Computed values

[PBE] ordered Na₀.₅Li₀.₅S in P6₃/mmc, under biaxial strain of +0.75% in the (0001) plane: orientationally averaged effective hole mass (harmonic average) = 0.782 m_e, strain energy per atom = 0.325 meV/atom, average in-plane stress (tensile positive) = 0.541 GPa
[PBEsol] InSc3O6 in Cm: orientationally averaged effective hole mass (harmonic average) = 2.728 m_e
[PBEsol] Ag2In2SeS3 in C2 (remark: doubtful: the gap is so narrow that the bands may be inverted): orientationally averaged effective hole mass (harmonic average) = 0.120 m_e
[optB86b-vdW] LaYAl2O6 in I-42m, -3% biaxial strain in the (001) plane (remark: doubtful): orientationally averaged effective hole mass (harmonic average) = 0.969 m_e
[PBE] ordered Ge₀.₁Si₀.₉ in R3m: orientationally averaged effective hole mass (harmonic average) = 0.208 m_e
[PBE] ordered Mg₀.₅Cd₀.₂₅Zn₀.₂₅O in I4/mmm: orientationally averaged effective hole mass (harmonic average) = 0.724 m_e, ΔE relative to the P4mm ordered structure (29% unlike pairs) = 14.11 meV/atom
[PBEsol] MgBeZn₂S₄ (magnesium beryllium zinc sulfide) in R3m, -1.2% strain applied along the [1-100] axis: orientationally averaged effective hole mass (harmonic average) = 0.518 m_e
[vdW-DF-cx] ZnSnO2 in P4mm (remark: doubtful): orientationally averaged effective hole mass (harmonic average) = 1.093 m_e